Computed values

compound  case  theory  remark  result
gaseous RuF6  name: ruthenium hexafluoride  binary-encounter-Bethe (BEB) theory on Hartree-Fock orbitals with an ωB97M-V threshold  not checked against measurements; its ionization threshold is unsure; Hartree-Fock's electronic state may differ from DFT's  rate coefficient for ionization by electron impact (Maxwell–Boltzmann distribution, k_BT_e = 2 eV) 8.8e-18 m³/s; rate coefficient for ionization by electron impact (Maxwell–Boltzmann distribution, k_BT_e = 3 eV) 1.8e-16 m³/s; rate coefficient for ionization by electron impact (Maxwell–Boltzmann distribution, k_BT_e = 5 eV) 2.6e-15 m³/s; rate coefficient for ionization by electron impact (Maxwell–Boltzmann distribution, k_BT_e = 10 eV) 2.7e-14 m³/s
MeOH adsorbed on amorphous Al2O3 with 7.2 OH per nm²  coverage 0.90 per nm², intact  rev-vdW-DF2//r2SCAN+rVV10  not checked against measurements; one small patch, and a learned potential made the glass; the surface is metastable, as it has a lower form  E<sub>ads</sub> (negative for stable adsorption) -0.98 eV
free pair of neutral arsenic and yttrium atoms  lowest electronic state found, relative to the separate atoms  scalar-relativistic r2SCAN  not checked against measurements  interatomic potential at 0.3 Å 8222.4 eV; interatomic potential at 0.35 Å 5556.2 eV; interatomic potential at 0.4 Å 3848.9 eV; interatomic potential at 0.45 Å 2752.9 eV; interatomic potential at 0.5 Å 2039.5 eV; interatomic potential at 0.6 Å 1110.6 eV
amorphous In-Ga oxide (In:Ga = 3:1)  O atom (bonded to 3 In; 2.32 Å from the defect) at interstitial H (charge +1; as a hydroxyl; nearest metals In at 2.8 Å, Ga at 2.9 Å, In at 2.9 Å, In at 3.1 Å and In at 3.1 Å)  r²SCAN  such values missed their lab check; a learned potential made the glass; includes a lasting rearrangement of the glass  ¹⁷O C_Q 5.13 MHz; η<sub>Q</sub> 0.80